Simulation summary

Sr2PuRuO6 (I4/m) was studied in r²SCAN, where its calculated density equals 7.38 g/cc, its energy relative to competing phases equals 41 meV atom⁻¹ and its E_coh equals 5.70 eV atom⁻¹.